Computed values

formula; space group; system; theory; remark; result
Si (elemental silicon); -; B_{i} diffusion, path: the lowest for long-range travel, charge +1; DFT (r2SCAN); -; migration energy barrier 0.74 eV
diffusion of the Si vacancy along the (011) twin boundary in C54 TiSi2; -; taking a as the shortest and c as the longest cell axis; DFT (PBEsol); not checked against measurements; "energy barrier to migration along [100] 0.65 eV; energy barrier to migration along [01-1] 0.70 eV; migration barrier along the easiest direction, referenced to bulk 0.17 eV; migration barrier in the easiest direction minus the bulk's, plus the segregation energy -0.24 eV"
β-gallium sesquioxide; C2/m, monoclinic; Ag_{i} diffusion, path: the lowest for long-range travel along one line, charge +1; DFT (r2SCAN); not checked against measurements; "migration energy barrier 0.10 eV; volume of migration, defined as +∂Em/∂p -0.3 Å3; biaxial strain sensitivity of the activation energy for migration, (001) plane, tension positive -14 meV/%; strain sensitivity of the diffusion (migration) barrier, ∂Em/∂ε, uniaxial stress along [100], tension positive -7 meV/%"
C (carbon); Fd-3m, cubic; Cl_{i} diffusion, path: the lowest for long-range travel, charge +1; hybrid DFT (HSE06); -; migration energy barrier 0.82 eV
GaN (gallium mononitride); -; Y–vacancy pair moving on the Ga sublattice, path: the lowest for long-range travel within one plane, charge -3; DFT (r2SCAN); not checked against measurements; migration energy barrier 2.51 eV
cubic scandium sesquioxide; Ia-3, cubic; Cl–vacancy pair moving on the O sublattice, path: the lowest for long-range travel, charge +3; hybrid DFT (HSE06); not checked against measurements; migration energy barrier 2.15 eV
the Mo vacancy on bcc Mo(310); -; in a larger cell of 156 sites, ideal cut; RPBE; the same calculation in r2SCAN missed its lab check on pure metals' adatoms; "migration energy barrier in the [001] direction 1.56 eV; activation energy for migration across [001] 1.96 eV"
single vacancy at the (311) surface of face-centered cubic rhodium; -; bulk-terminated surface; RPBE; the same calculation in r2SCAN missed its lab check on pure metals' adatoms; "migration energy barrier in the [0-11] direction 1.14 eV; Ea (E_f + Em) for diffusion along [0-11] 1.54 eV; activation energy for migration across [0-11] 1.47 eV; E_act for diffusion across [0-11] (formation energy + hopping barrier) 1.87 eV"
Ti5Si3 (pentatitanium trisilicide); P6_3/mcm, hexagonal; Ti self-interstitial; RPBE; "the same calculation in r2SCAN missed its lab check on diffusion in compounds; its lowest form is Ti on Si's site plus Si interstitial; a lower path may exist; uses lower magnetic states in which it wasn't relaxed"; "Em in the basal plane 2.63 eV; activation enthalpy of diffusion perpendicular to c, ΔHf + ΔHm, at stoichiometry and 300 °C 5.12 eV; basal-plane migration barrier relative to the lowest metastable state on the path 2.31 eV"
diamond-cubic Ge; Fd-3m; Al migration by the interstitial mechanism, path: the lowest for long-range travel, charge +1; DFT (r2SCAN); -; migration energy barrier 0.97 eV
TiN (titanium(III) nitride); Fm-3m, cubic; Ta_{i} diffusion; RPBE on r2SCAN geometries; "not checked against measurements; a lower path may be missing"; "3D migration barrier 2.23 eV; highest saddle-point energy along the Ta diffusion path relative to bulk Ta 11.97 eV"
3C-SiC; F-43m; Ag migration by the interstitial mechanism, path: the lowest for long-range travel, charge +1; DFT (r2SCAN); not checked against measurements; migration energy barrier 1.03 eV
diffusion of the Si vacancy along the coincidence interface of B20 CoSi(001) with Ru(0001); -; matched at 5:15 surface cells, rotated by 11.6°, Ru strained by 2.5% and -1.4%; RPBE; "the same calculation in r2SCAN missed its lab check; an idealized interface; not relaxed in its magnetic state; the interface was relaxed in a higher electronic state"; "energy barrier to migration along [100] 1.30 eV; energy barrier to migration along [010] 1.30 eV; migration barrier along the easiest direction, referenced to bulk 0.38 eV; migration barrier in the easiest direction minus the bulk's, plus the segregation energy -0.32 eV"
NiSi; Pnma; Ni-Si divacancy; RPBE; "the same calculation in r2SCAN missed its lab check on diffusion in compounds; a lower path may exist"; "c-axis migration barrier 0.91 eV; Ea of diffusion along [001], formation energy included, stoichiometric material at 300 °C 3.09 eV"
RhSi; Pnma; Rh vacancy; DFT (PBEsol); "the same calculation in r2SCAN missed its lab check on diffusion in compounds; a lower path may exist"; "migration barrier along the a axis 2.67 eV; Ea for diffusion ∥ a, including the formation energy, stoichiometric material at 300 °C 4.89 eV; b-axis migration barrier 2.81 eV; b-axis diffusion activation energy, E_f + Em, stoichiometric crystal at 300 °C 5.03 eV; c-axis migration barrier 3.31 eV; Ea of diffusion along [001], formation energy included, stoichiometric material at 300 °C 5.53 eV"
the Al vacancy on Al/Cu-terminated C2/m CuAl(20-1); -; ideal cut, cell with β = 125°; DFT (r2SCAN); "this method missed its lab check on pure metals' adatoms; a lower form of the defect may exist; another, rearranged cut of this plane is lower; this ideal face wouldn't be stable in equilibrium"; "migration energy barrier in the [0-10] direction 0.95 eV; diffusion activation energy parallel to [0-10], including the defect formation energy, for the stoichiometric crystal at 300 °C 1.96 eV; activation energy for migration across [0-10] 0.95 eV; ΔEf + ΔEm for diffusive transport perpendicular to [0-10], stoichiometric crystal at 300 °C 1.96 eV"
diffusion of the Si self-interstitial along the (114)[1-10] symmetric tilt grain boundary in C11b WSi2; -; -; RPBE; not checked against measurements; energy barrier to migration along [1-10] 0.23 eV
Ni5Al3; Cmmm, orthorhombic; aluminum-on-nickel-site plus nickel monovacancy pair, with lattice parameters ordered a < b; DFT (PBEsol); "the same calculation in r2SCAN missed its lab check on diffusion in compounds; a lower path may exist"; "migration barrier along the a axis 2.26 eV; Ea for diffusion ∥ a, including the formation energy, stoichiometric material at 300 °C 3.64 eV; diffusion barrier along [100] with the lowest metastable state along the pathway as the energy zero 2.11 eV; b-axis migration barrier 2.26 eV; b-axis diffusion activation energy, E_f + Em, stoichiometric crystal at 300 °C 3.64 eV; activation energy for b-axis migration, measured from the lowest-lying metastable configuration on the path 2.11 eV"
CoSi2; Fm-3m; Na migration by the interstitial mechanism; DFT (r2SCAN); not checked against measurements; "3D migration barrier 2.39 eV; highest saddle-point energy along the Na diffusion path relative to bulk Na 5.42 eV"
zinc-blende ZnS; -; F_{i} diffusion, path: the lowest for long-range travel, charge -1; hybrid DFT (HSE06); not checked against measurements; "migration energy barrier 1.32 eV; volume of migration, defined as +∂Em/∂p -2.1 Å3; strain derivative of the migration barrier for biaxial strain in the (001) plane (tensile positive), minimum over orientations -22 meV/%; strain derivative of the migration barrier for biaxial strain in the (001) plane (tensile positive), maximum over orientations 23 meV/%; smallest signed change in migration barrier per unit tensile strain over all orientations, uniaxial stress along [110] -51 meV/%; maximum strain derivative of the migration barrier over orientations, uniaxial stress along [110] (tensile strain positive) 29 meV/%"
Al3Ta; I4/mmm; interstitial Al, D022 structure; DFT (PBEsol); the same calculation in r2SCAN missed its lab check on diffusion in compounds; "Em in the basal plane 1.09 eV; activation enthalpy of diffusion perpendicular to c, ΔHf + ΔHm, at stoichiometry and 300 °C 5.18 eV; c-axis migration barrier 1.68 eV; Ea of diffusion along [001], formation energy included, stoichiometric material at 300 °C 5.76 eV"
Al (aluminium); -; H_{i} diffusion, path: the lowest for long-range travel; DFT (r2SCAN); -; migration energy barrier 0.21 eV
the Al adatom on Ca-terminated C15 Al2Ca(311); -; ideal cut, lowest-energy termination; DFT (PBEsol); "the same calculation in r2SCAN missed its lab check on pure metals' adatoms; a lower path may exist; this ideal face wouldn't be stable in equilibrium"; activation energy for migration across [0-11] 1.57 eV
Ta2AlC; P6_3/mmc, hexagonal; W_{i} diffusion; optB86b-vdW on r2SCAN geometries; not checked against measurements; "migration energy in the (001) plane 1.00 eV; Em (3D), upper bound 8.71 eV; highest saddle-point energy along the W diffusion path relative to bulk W 4.10 eV"
VN (vanadium(III) nitride); P-6m2, hexagonal; Cu_{i} diffusion; optB86b-vdW on r2SCAN geometries; not checked against measurements; "3D migration barrier 2.97 eV; highest saddle-point energy along the Cu diffusion path relative to bulk Cu 11.57 eV"
Ru (elemental ruthenium); -; Pt–vacancy pair moving on the Ru sublattice, path: the lowest for long-range travel within one plane; RPBE; -; migration energy barrier 2.29 eV
corundum (aluminum(III) oxide); -; Ni_{i} diffusion, path: the lowest for long-range travel, charge 0; hybrid DFT (HSE06); not checked against measurements; "migration energy barrier 1.54 eV; volume of migration, defined as +∂Em/∂p 5.1 Å3; biaxial strain sensitivity of the activation energy for migration, (001) plane, tension positive -194 meV/%; smallest signed change in migration barrier per unit tensile strain over all orientations, uniaxial stress along [100] -117 meV/%; maximum strain derivative of the migration barrier over orientations, uniaxial stress along [100] (tensile strain positive) -11 meV/%"
YSi (yttrium monosilicide); Cmcm, orthorhombic; Si vacancy; RPBE; the same calculation in r2SCAN missed its lab check on diffusion in compounds; "c-axis migration barrier 0.82 eV; Ea of diffusion along [001], formation energy included, stoichiometric material at 300 °C 2.75 eV"